First-principles data

Calculations on Ba2SrMgS4 (space group P2/m, monoclinic) with HSE06 yield an enthalpy of formation of -1.99 eV atom⁻¹.

With HSE06, we obtain for Cs3Cu2I (space group P4/mmm, tetragonal) a theoretical energy gap of 0.00 eV.

Calculations on Mg2YLuAu4Zn4 (space group P2/m, monoclinic) (1/1 superlattice) with r²SCAN yield a ρ of 10.12 g/cc, an average distance from each atom to its closest neighbor of 2.713 Å, a unit-cell parameter a of 6.488 Å, a b-axis length of 4.476 Å, a unit-cell edge length c of 7.695 Å and an angle β between the conventional lattice vectors a and c of 90.08 degrees.

Calculations on a nanosheet of CoSe (cobalt monoselenide) (parallel bilayer, Se-on-Se stacking) with r2SCAN+rVV10 yield a unit-cell parameter a of 3.684 Å, an average distance from each atom to its closest neighbor of 2.261 Å, a distance between the outermost atomic planes of 9.428 Å and a vertical separation of the two layer centers of 6.373 Å.

Calculations on Ti2Sb (space group P6_3/mmc, hexagonal) with r2SCAN-L (remark: doubtful: it includes the strain energy of another functional's geometry) yield an enthalpy of formation of -0.35 eV atom⁻¹.

Calculations on LaCoInGaBi (space group Pmm2, orthorhombic) (2/2 superlattice) with PBEsol yield a density of states within about 0.4 eV of the Fermi energy of 0.682 states/eV per atom, a Voigt–Reuss–Hill shear modulus of 28.38 GPa, a modulus of elasticity (Hill average) of 75.35 GPa, an isotropic Poisson ratio (VRH) of 0.327, a longitudinal sound velocity vl (polycrystalline) of 3.632 km/s and a transverse elastic wave velocity in the polycrystal of 1.840 km/s.

With optB88-vdW, we obtain for Fe4MnCoPt2 (space group P-6m2, hexagonal) (1/1 superlattice) (remark: doubtful) a density of states within about 0.4 eV of the Fermi energy of 1.255 states/eV per atom, a spin polarization near EF of -35.73 % and a max. atomic spin moment ms of 2.683 μ_B.

Calculations on Ca2Mn2SbAsH2 (space group P4mm) (1 + 1 superlattice) with PBEsol (remark: not the ground state) yield a density of states within about 0.4 eV of the Fermi energy of 0.416 states/eV per atom, a spin polarization near EF of -19.36 % and a max. atomic spin moment ms of 1.959 μ_B.